Calculated properties

Q: What does PBEsol give for tetragonal ZnCaO2 in P-4m2, #115 (+1.5% biaxial strain in the (001) plane, other dimensions held) (remark: without LO-TO splitting)?
A: The highest-frequency Γ mode without LO–TO splitting is 443 cm^-1.